Q: What does GFN1-xTB (tight binding) give for Ga2Al2P3Sb [Pm, #6]?
A: The B_0 is 69 GPa.

Task: estimate the PET-OMAD-S (machine-learned potential) result for In5Ga2NAs6 [R3m].
Answer: B_0 60 GPa

Q: What does PET-MAD-S 1.6+D3(BJ) (machine-learned potential) give for SnSiC2 [R3m, #160]?
A: The B_0 is 176 GPa.

Task: estimate the PBEsol result for ZrZn3 [Pm-3m, #221] (cell parameters taken from TiZn3).
Answer: B_0 176 GPa

Q: What does EAM (force field) give for WMoAl4 [F222, #22] (remark: doubtful: it relaxed to a cell whose proportions differ from the given one's by over 8%)?
A: The B_0 is 139 GPa.

Q: What does LDA give for PbSnSe2 [P4/mmm, #123]?
A: The B_0 is 59 GPa.

Task: estimate the PBEsol result for AlInN2 [R-3m, #166].
Answer: B_0 215 GPa

Q: What does PET-MAD-S 1.6 (machine-learned potential) give for hexagonal close-packed Pd?
A: The B_0 is 169 GPa.
Experimentally, Pd (Fm-3m) has a bulk modulus of 180.8 GPa (298 K, isothermal).

Q: What does SevenNet-l3i5 (machine-learned potential) give for Ir3NiGeSi3 [Pm, #6]?
A: The B_0 is 163 GPa.

Task: estimate the r2SCAN+rVV10 result for HfSi2GeO8 [Pm, #6].
Answer: B_0 32 GPa

Task: estimate the SevenNet-0+D3(BJ) (machine-learned potential) result for Mg4SnSiO8 [F-43m, #216].
Answer: B_0 154 GPa

Task: estimate the PBEsol result for CdBe2N2 [P-3m1, #164].
Answer: B_0 187 GPa

Q: What does LDA give for r-BN [R3m, #160]?
A: The B_0 is 143 GPa.
As measured, it has a bulk modulus of 33.4 GPa (rhombohedral, energy-dispersive XRD).

Q: What does PET-MAD-S 1.6 (machine-learned potential) give for ScVH2 [Pmmm, #47]?
A: The B_0 is 107 GPa.

Task: estimate the PET-OMat-S (machine-learned potential) result for Nb3WO8 [C2/m, #12].
Answer: B_0 218 GPa

Q: What does MACE-MPA-0 (machine-learned potential) give for ScCu2GaO4 [C2/m, #12]?
A: The B_0 is 137 GPa.

Task: estimate the PBEsol result for GaAl2P3 [P3m1, #156].
Answer: B_0 86 GPa

Task: estimate the MACE-MPA-0 (machine-learned potential) result for W4GaAlC2 [P-6m2, #187].
Answer: B_0 217 GPa

Task: estimate the PBEsol result for ScYAl2N4 [P2/m, #10] (cell parameters taken from ScInAl2N4).
Answer: B_0 255 GPa

Task: estimate the PET-OMat-S (machine-learned potential) result for AgGd2Ge2 [P4/mbm, #127].
Answer: B_0 69 GPa

Q: What does MACE-MPA-0 (machine-learned potential) give for FeCoPtNi [Pmmm]?
A: The B_0 is 206 GPa.

Task: estimate the SevenNet-0 (machine-learned potential) result for W3NbGeSi7 [Imm2, #44].
Answer: B_0 191 GPa

Q: What does PET-OMAD-S (machine-learned potential) give for Ti4S7Se [R3m] (on the lattice of Ge4S7Se)?
A: The B_0 is 45 GPa.

Task: estimate the LDA result for TlGeI3 [Pm-3m, #221].
Answer: B_0 27 GPa